First-principles data

Al2SiO (I-42d) by r²SCAN -> avg. Bader vol. (Al) 6.5 Å³, avg. Bader vol. (Si) 33.1 Å³, avg. Bader vol. (O) 15.9 Å³
Eu(OH)Br (C2/m) by r²SCAN -> avg. Bader vol. (Eu) 20.5 Å³, avg. Bader vol. (O) 17.2 Å³, avg. Bader vol. (H) 3.0 Å³, avg. Bader vol. (Br) 39.3 Å³
Pb2TiVO6 (I4mm) by r²SCAN+U -> avg. Bader vol. (Pb) 20.3 Å³, avg. Bader vol. (Ti) 7.6 Å³, avg. Bader vol. (V) 7.6 Å³, avg. Bader vol. (O) 13.2 Å³
Sc2IrPd3Ge4 (P-4m2) by r²SCAN -> avg. Bader vol. (Sc) 12.2 Å³, avg. Bader vol. (Pd) 20.2 Å³, avg. Bader vol. (Ir) 20.5 Å³, avg. Bader vol. (Ge) 16.6 Å³
Zr3AlO (Cmcm) by r²SCAN -> avg. Bader vol. (Zr) 17.2 Å³, avg. Bader vol. (Al) 23.7 Å³, avg. Bader vol. (O) 10.8 Å³
Fr2Pb2O3 (I213) by r²SCAN+rVV10 -> avg. Bader vol. (Fr) 40.0 Å³, avg. Bader vol. (Pb) 31.0 Å³, avg. Bader vol. (O) 16.4 Å³
Er5Tl3 (P63/mcm) by r²SCAN -> avg. Bader vol. (Er) 21.3 Å³, avg. Bader vol. (Tl) 39.1 Å³
ScPd7As2 (I4/mmm) by r²SCAN -> avg. Bader vol. (Sc) 10.0 Å³, avg. Bader vol. (Pd) 17.6 Å³, avg. Bader vol. (As) 14.8 Å³
ReO3Cl (P21/c) by r²SCAN+rVV10 -> avg. Bader vol. (Re) 11.5 Å³, avg. Bader vol. (O) 16.3 Å³, avg. Bader vol. (Cl) 28.8 Å³
Rb3LiMn2Br8 (P-3m1) by r²SCAN+U+rVV10 -> avg. Bader vol. (Rb) 30.6 Å³, avg. Bader vol. (Li) 3.9 Å³, avg. Bader vol. (Mn) 14.7 Å³, avg. Bader vol. (Br) 42.7 Å³
MoPt5Zn4 (P4/mmm) by r²SCAN -> avg. Bader vol. (Mo) 13.0 Å³, avg. Bader vol. (Pt) 17.9 Å³, avg. Bader vol. (Zn) 10.2 Å³
Mg2Ir2Si (P4/mbm) by r²SCAN -> avg. Bader vol. (Mg) 5.8 Å³, avg. Bader vol. (Ir) 28.8 Å³, avg. Bader vol. (Si) 11.9 Å³
FeIr3Al4 (I4/mmm) by r²SCAN -> avg. Bader vol. (Fe) 14.9 Å³, avg. Bader vol. (Ir) 23.8 Å³, avg. Bader vol. (Al) 4.3 Å³
Sr3Ge3Si (C2/m) by r²SCAN -> avg. Bader vol. (Sr) 21.1 Å³, avg. Bader vol. (Ge) 32.8 Å³, avg. Bader vol. (Si) 24.4 Å³
RhBi3 (Pnma) by r²SCAN+rVV10 -> avg. Bader vol. (Rh) 18.5 Å³, avg. Bader vol. (Bi) 29.8 Å³
La3Cu4Sn2Ge2 (Immm) by r²SCAN -> avg. Bader vol. (La) 22.2 Å³, avg. Bader vol. (Cu) 16.5 Å³, avg. Bader vol. (Sn) 26.0 Å³, avg. Bader vol. (Ge) 24.1 Å³
PbMgSi2O6 (C2/c) by r²SCAN -> avg. Bader vol. (Pb) 19.6 Å³, avg. Bader vol. (Mg) 4.7 Å³, avg. Bader vol. (Si) 2.8 Å³, avg. Bader vol. (O) 14.7 Å³
Na3Y3NpSe8 (R-3m) by r²SCAN+rVV10 -> avg. Bader vol. (Na) 9.6 Å³, avg. Bader vol. (Y) 15.1 Å³, avg. Bader vol. (Np) 20.0 Å³, avg. Bader vol. (Se) 38.4 Å³
Li3MnFeO6 (C2) by r²SCAN+U -> avg. Bader vol. (Li) 2.9 Å³, avg. Bader vol. (Mn) 6.5 Å³, avg. Bader vol. (Fe) 6.2 Å³, avg. Bader vol. (O) 12.9 Å³
Ac2AuIrO8 (P-1) by r²SCAN -> avg. Bader vol. (Au) 20.0 Å³, avg. Bader vol. (Ac) 20.4 Å³, avg. Bader vol. (Ir) 10.2 Å³, avg. Bader vol. (O) 12.6 Å³
YHf3Al8 (R3m) by r²SCAN -> avg. Bader vol. (Y) 15.6 Å³, avg. Bader vol. (Hf) 18.3 Å³, avg. Bader vol. (Al) 17.9 Å³
CoNi3Cu (R3m) by r²SCAN -> avg. Bader vol. (Co) 10.4 Å³, avg. Bader vol. (Ni) 10.8 Å³, avg. Bader vol. (Cu) 10.8 Å³
Mn5Si (Amm2) by r²SCAN -> avg. Bader vol. (Mn) 12.6 Å³, avg. Bader vol. (Si) 16.4 Å³
Na3N (Pnma) by r²SCAN -> avg. Bader vol. (Na) 11.8 Å³, avg. Bader vol. (N) 35.7 Å³